Simulation summary

crystal & symmetry & method & remark & formation energy from the elements [eV atom⁻¹] \\
\hline
YSc$_{2}$In$_{3}$ & P4/mmm & GGA-PBEsol & - & -0.5 \\
Li2SrSnSe4 & I-42m & MACE-MPA-0 (machine-learned potential) & - & -1.1 \\
Pt$_{3}$Pd$_{3}$Ge$_{2}$Si & P$\bar{6}$ & GGA-PBEsol & - & -0.6 \\
CuAlSO & P2/m & r²SCAN & - & -1.3 \\
ordered Na$_{0.25}$Li$_{0.75}$HSe & C2 & optB88-vdW & doubtful: it includes the strain energy of another functional's geometry & -0.6 \\
WTiV$_{2}$C$_{4}$ & Pmm2 & MS2 & doubtful: it includes the strain energy of another functional's geometry & -0.1 \\
ordered Ta$_{0.5}$Nb$_{0.5}$As$_{0.5}$P$_{0.5}$ & Pmm2 & GGA-PBEsol & - & -0.9 \\
ordered In$_{0.25}$Ga$_{0.75}$P$_{0.25}$Sb$_{0.75}$ & Amm2 & r²SCAN & - & -0.2 \\